Computed values

| compound | space group | system | theory | vacuum work function [eV] |
|---|---|---|---|---|
| (100)-oriented Rh2Pd2CsO8 surface | C2/m | - | DFT-r2SCAN | 4.69 |
| Sc2TaS6 | P-31m | (10-12) surface | r2SCAN+D4 | 6.11 |
| (310)-oriented Mg4YbLi4 surface | I4/mmm | - | DFT-r2SCAN | 2.94 |
| Na2Ti3Te2 | I4/mmm | (001) surface | r2SCAN+rVV10 | 3.14 |
| (0001)-oriented Hf2GeTe2 surface | R-3m | - | DFT-r2SCAN | 5.08 |
| (111)-oriented AlNiPt2 surface | P4/mmm | - | DFT-r2SCAN | 4.97 |
| (110)-oriented Ru2VSc surface | Fm-3m | - | DFT-r2SCAN | 4.15 |
| (10-10)-oriented WBeN2 surface | P6_3mc | - | DFT-r2SCAN | 4.14 |